Calculated properties

| Compound | Symmetry | System | Functional | Remark | Result |
|---|---|---|---|---|---|
| orthorhombic MnFe3Co | #65 | (100)-oriented surface, 7.9 Å film | PET-OMat-S (machine-learned potential) | - | surface energy 2.44 J/m² |
| tetragonal Fe3Al4 | #139 | (100)-oriented surface, 4.5 Å film | LDA+SOC | - | magnetic moment 0.84 μB per atom |
| monoclinic Ca8Ir8SO27 | #5 | - | mBEEF | - | density of states within about 0.4 eV of the Fermi level 0.695 states/eV per atom |
| rhombohedral ZrPd4Al3 | #166 | (10-10)-oriented surface, 6.3 Å film | HSE06 | doubtful: it includes the strain energy of another functional's geometry | surface energy 1.63 J/m² |